Calculated properties

Calculations on Ca3Cu3AsPSb (P-62c) with N12 (remark: doubtful: it includes the strain energy of another functional's geometry) yield an energy of mixing from Ca3Cu3As2Sb and Ca3Cu3P2Sb in the P-62m structure of 1.380 meV/atom.